We ran DFT (r2SCAN) on the asymmetric 113° grain boundary (-1 0 2)/(0 2 -1) in MnP-type NiSi and found that its V_exc per unit area is 0.19 Å, its minimum Si-Si distance is 2.35 Å, its nearest-neighbor Si-Ni distance (shortest) is 2.17 Å and its minimum Ni-Ni distance is 2.50 Å.
We ran DFT (r2SCAN) on the asymmetric 38.8° grain boundary (-8 -11 10)/(16 -5 -2) (Σ95) in CsCl-type RuAl and found that its V_exc per unit area is 0.34 Å, its minimum Al-Al distance is 2.53 Å, its nearest-neighbor Al-Ru distance (shortest) is 2.30 Å and its minimum Ru-Ru distance is 2.33 Å.
We ran DFT (r2SCAN) on the asymmetric (7 -5 10)/(3 -1 22) grain boundary with a misorientation of 64° in C11b WSi2 (remark: a lower structure may exist) and found that its V_exc per unit area is 0.41 Å, its minimum Si-Si distance is 2.25 Å, its nearest-neighbor Si-W distance (shortest) is 2.38 Å and its minimum W-W distance is 2.98 Å.
We ran DFT (r2SCAN) on the 93° asymmetrical (-1 -1 0)/(1 4 -3) grain boundary of TiSi (FeB structure) (remark: a lower structure may exist) and found that its V_exc per unit area is 0.16 Å, its minimum Si-Si distance is 2.27 Å, its nearest-neighbor Si-Ti distance (shortest) is 2.38 Å and its minimum Ti-Ti distance is 2.62 Å.
We ran DFT (r2SCAN) on the (-6 6 5)/(1 -1 -3) asymmetric [110] tilt boundary with a misorientation of 34.3° in CsCl-structured NiAl (remark: a lower structure may exist) and found that its V_exc per unit area is 0.38 Å, its minimum Al-Al distance is 2.65 Å, its nearest-neighbor Al-Ni distance (shortest) is 2.27 Å and its minimum Ni-Ni distance is 2.40 Å.
We ran DFT (r2SCAN) on the asymmetric 40.5° grain boundary (5 -14 3)/(-5 -13 6) (Σ23) in CsCl-type RhAl and found that its V_exc per unit area is 0.48 Å, its minimum Al-Al distance is 2.57 Å, its nearest-neighbor Al-Rh distance (shortest) is 2.41 Å and its minimum Rh-Rh distance is 2.54 Å.
When the asymmetric 44.4° grain boundary (1 -11 5)/(-1 -1 1) (Σ21) in fluorite NiSi2 is calculated with DFT (r2SCAN), the V_exc per unit area is 0.47 Å, the minimum Si-Si distance is 2.33 Å, the nearest-neighbor Si-Ni distance (shortest) is 2.22 Å and the minimum Ni-Ni distance is 2.44 Å.
We ran DFT (r2SCAN) on the (-1 7 -6)/(-2 3 -1) asymmetric tilt grain boundary with a 33.3° misorientation about [111] in fcc Rh and found that its V_exc per unit area is 0.32 Å and its minimum Rh-Rh distance is 2.42 Å.